DD-PBE0 on HSE06 geometries predicts that the complex formed by an interstitial lithium atom and manganese incorporated on the gallium sublattice (Liᵢ–Mn_{Ga}) in wurtzite GaN (charge +1, spin 2, about C1 symmetry, nucleus: Mn with 4 N at 1.91 to 2.13 Å and 1 Li at 2.35 Å, part of the defect and with the most spin) (remark: not checked against measurements) has a ⁵⁵Mn quadrupole coupling constant CQ of -49.6 MHz. PBEsol on HSE06 geometries predicts that manganese incorporated on the silicon sublattice (MnSi) in zincblende CSi (3C polytype, charge +1, spin 1, about Td symmetry, nucleus: Mn with 4 C at 1.92 Å, part of the defect and with the most spin) (remark: not checked against measurements; may be spin-contaminated) has a ⁵⁵Mn quadrupole coupling constant CQ of 0.00 MHz. HSE06 hybrid DFT gives Mn on B's site in BN in F-43m (charge -1, spin 5/2, about Td symmetry, nucleus: Mn with 4 N at 1.86 Å, part of the defect and with the most spin) (remark: not checked against measurements) a ⁵⁵Mn quadrupole coupling constant CQ of 0.00 MHz.